{"compound": "chlorine-terminated Si(001)-2×1 surface", "system": "reaction SiH3(g) + Cl* → SiH3Cl(g) (abstraction by a radical) at a surface Si atom, 2.36 nm² cell", "method": "HSE06-D3(BJ)//r²SCAN+rVV10 with a CCSD(T) cluster correction", "remark": "not checked against measurements", "E_ads of the unreacted molecule (negative = bound) [eV]": -0.15, "reaction energy with both reactants and products at infinite separation [eV]": -0.54, "reaction energy from separated reactants to adsorbed products, before desorption [eV]": -0.83, "ΔE_des of the gaseous product [eV]": 0.29}
{"compound": "hydroxylated α-cristobalite SiO2(101) (single silanols, 4.9 OH/nm²)", "system": "reaction O-Zr(C5H5)(NMe2)2* + H → O-Zr(C5H5)(NMe2)(NMeCH2)* + H2 (hydrogen abstraction by a radical; following O-H* + ZrCp(NMe2)3 → O-Zr(C5H5)(NMe2)2* + HNMe2; the grafted Zr is bonded to one O of the surface), 1.63 nm² cell", "method": "rev-vdW-DF2//r²SCAN+rVV10", "remark": "not checked against measurements; no other adsorption site was searched", "binding energy of the reactant to the surface (negative if bound) [eV]": -0.11}